Calculated properties

- PtCo2Mo, (100)-oriented film, about 7 Å thick, with Rh for the outermost Co: hybrid DFT (HSE06) density of states within about 0.2 eV of the Fermi energy 0.450 states/eV per atom, spin polarization P close to the Fermi level -13.93 %, highest spin magnetic moment among all atomic sites 2.109 μB
- ferroelectric RDP (RbH2PO4), neutral hydrogen vacancy (V_H), 32-atom cell, from the pure elements: AM05 (remark: doubtful: it includes the strain energy of another functional's geometry) energy of formation 3.2 eV
- MnTe2 [P-3m1], Ga substituting for Mn, 1 in 9: MS-B86bl (remark: doubtful: it includes the strain energy of another functional's geometry) substitutional energy 0.9 eV
- trigonal Zn3Hg2MgTe6 [P3m1], substitutional aluminum impurity at the mercury site (Al_Hg) (site 2 of 2), 1 in 8: DFT (r2SCAN) (remark: doubtful) substitutional energy 0.0 eV
- Fe2TlS2 [I4/mmm], neutral S-on-Tl antisite, 25-atom cell, from the pure elements: BLYP (remark: doubtful: it includes the strain energy of another functional's geometry) energy of formation 0.6 eV
- HfMoSb [I4/mmm]: AM05+SOC density of states within about 0.4 eV of the Fermi energy 0.382 states/eV per atom
- trigonal Zr3Hf3C2N4 [P3m1]: HISS density of states within about 0.4 eV of the Fermi energy 0.210 states/eV per atom
- pyrite-type MgSe2, substitutional bromine impurity at the selenium site (Br_Se), 1 in 16: rSCAN (remark: doubtful: it includes the strain energy of another functional's geometry) substitutional energy 0.0 eV
- orthorhombic AgPdSc [Cmcm], (010) surface plane, 13.7 Å film: SevenNet-0 (machine-learned potential) surface formation energy 1.3 J m-2
- orthorhombic Sn2Au2CuAg [Cmme]: vdW-DF3-opt2 (remark: doubtful: it includes the strain energy of another functional's geometry) heat of formation -0.1 eV per atom
- tetragonal IrBa2O4 [I4/mmm], substitutional potassium impurity at the barium site (K_Ba), 1 in 10: BEEF-vdW density of states within about 0.4 eV of the Fermi energy 0.522 states/eV per atom
- Y3GaSe2 [Immm], (010) surface, 5.7 Å film: r2SCAN+rVV10 calculated band gap Eg 0.0 eV
- Bi3SbSe6 [P21/m], (010) surface, 6.1 Å film: hybrid DFT (HSE06) (remark: doubtful: the cells may differ in a second way, such as a distortion that only some of them made, so their differences needn't come from the stated change) calculated minimum direct band gap 1.643 eV
- orthorhombic ErSeI [Pmmn], nanosheet, 1 layer: r2SCAN+D3(BJ) (remark: not the ground state) E_vac − E_VBM 6.5 eV
- orthorhombic MoWS2Te2 [Pmm2]: sX-LDA calculated maximum gap around the Fermi energy 0.848 eV, calculated HOMO-LUMO gap 0.848 eV
- Mn2CrCGe [I4/mcm], (100) surface, 10.4 Å film: vdW-DF calculated band gap Eg 0.0 eV
- tetragonal TaLaGe [P4/nmm]: r2SCAN+SOC density of states within about 0.2 eV of the Fermi energy 0.706 states/eV per atom
- monoclinic HgAg2SiS3Se [Cm], (010) surface plane, 7.9 Å film: SCAN+rVV10 (remark: doubtful: it includes the strain energy of another functional's geometry) surface formation energy 0.4 J m-2
- tetragonal Ru3TaSi2 [P4/mmm]: DFT (r2SCAN) density of states within about 0.2 eV of the Fermi energy 0.501 states/eV per atom
- tetragonal Mg4KSb3 [P4/mmm], neutral potassium vacancy (V_K), 32-atom cell, from the pure elements: optB86b-vdW (remark: doubtful: it includes the strain energy of another functional's geometry) energy of formation 2.6 eV
- trigonal Zn2Ag2Ca3P4 [P-3m1], substitutional lanthanum impurity at the calcium site (La_Ca) (next to 3 Ag, 6 P and 3 Zn), 1 in 9: PET-MAD-S 1.6 (machine-learned potential) substitutional energy -0.3 eV
- tetragonal Al4Y5La [P4/mmm]: optB88-vdW density of states within about 0.2 eV of the Fermi energy 0.646 states/eV per atom
- monoclinic Zn4Pd2Ba3 [C2/m]: DFT-PBEsol density of states within about 0.4 eV of the Fermi energy 0.610 states/eV per atom
- monoclinic Sc2YCaSe4 [P2/m]: DFT (r2SCAN) cell length a 6.911 Å, lattice constant b 3.975 Å, lattice constant c 6.912 Å